H interstitial near the Al2O3/GaN(0001) interface, 2.0 Å inside the amorphous Al2O3 from interface 2, where it meets the N face (000-1) of GaN, charge +1 geometry bonded to 1 O, charge -1 geometry bonded to 2 Al / TASK (remark: one site in one model; shallow levels aren't counted; its depth differs with its charge) / stable charge with the Fermi level at the VBM of GaN 1 e / stable charge with the Fermi level at the CBM of GaN -1 e
O vacancy near the interface of SiO2 on the polar faces of GaN, interface 1 between GaN (Ga face, (0001)) and amorphous SiO2, 0.7 Å into the SiO2 / r2SCAN (remark: one site in one model; shallow levels aren't counted) / stable charge with the Fermi level at the VBM of GaN 2 e / stable charge with the Fermi level at the CBM of GaN 0.00 e
near-interface V_N in a pseudomorphic Al0.25Ga0.75N/GaN(0001) heterostructure, 3.5 Å deep in Al0.25Ga0.75N, from interface 1 (Ga-polar (0001) GaN against Al0.25Ga0.75N), coordinated by 1 Al and 3 Ga / TASK (remark: one site in one model; shallow levels aren't counted) / stable charge with the Fermi level at the VBM of GaN 3 e / stable charge with the Fermi level at the CBM of GaN -1 e
N vacancy near the interface of Si3N4 on the polar faces of GaN, interface 1 between GaN (Ga face, (0001)) and amorphous Si3N4, 1.5 Å into the Si3N4, mixed site with 1 Ga and 2 Si neighbours / HSE06 (remark: one site in one model; shallow levels aren't counted; the defect moves or rebonds away from this site) / stable charge with the Fermi level at the VBM of GaN 1 e / stable charge with the Fermi level at the CBM of GaN -1 e